Calculated properties

crystal  space group  method  result
TlHgO2Cl  C2/m  HSE06  theoretical minimum vertical gap between the valence and conduction bands 1.45 eV; ρ_calc 8.48 g/cc; decomposition energy ΔEd (compound minus competing phases) 54 meV per atom
La₃PbB  Pm3̄m  r2SCAN  enthalpy of formation -0.43 eV atom⁻¹